| crystal | space group | case | method | lowest zone-center optical phonon frequency (negative if imaginary) [1/cm] |
|---|---|---|---|---|
| 3C-SiC | F-43m | +1% biaxial strain in the (110) plane | DFT (PBEsol) | 763.2 |